Simulation summary

With PBE, we obtain for rhombohedral CdZn$_2$Sc$_2$O$_6$ [R3m] an electron effective mass of 0.37 m_e.